DFT results

L12 Fe3Ni in Pm-3m by SevenNet-0 (machine-learned potential) → incompressibility 171 GPa
RuNi3Si2 in P-3m1, no. 164 by PET-OMat-S (machine-learned potential) → incompressibility 222 GPa
antiperovskite Co3ZnN by PET-OMat-S (machine-learned potential) → incompressibility 189 GPa
Sc2GaN3 in P-3m1, no. 164, on the lattice of Sc2AlN3 by GGA-PBE → incompressibility 236 GPa